formula	space group	functional	result
CsTl2BiBr6	P21, no. 4	r2SCAN+rVV10	theoretical density 5.48 g/cm3; E_coh per atom 2.81 eV/atom
Y2MgPt2	P4/mbm, no. 127	DFT-PBE	theoretical density 8.80 g/cm3; formation energy ΔEcp relative to the most competing phases 33 meV/atom; E_coh per atom 5.23 eV/atom; total density of states (TDOS) at EF 0.67 per eV per atom
BaPd2PbAs	I4/mmm, no. 139	DFT (r2SCAN)	theoretical density 8.99 g/cm3; formation energy ΔEcp relative to the most competing phases 20 meV/atom; E_coh per atom 3.92 eV/atom; total density of states (TDOS) at EF 0.37 per eV per atom
P2NCl7	C2/m	r2SCAN+D4	theoretical density 1.97 g/cm3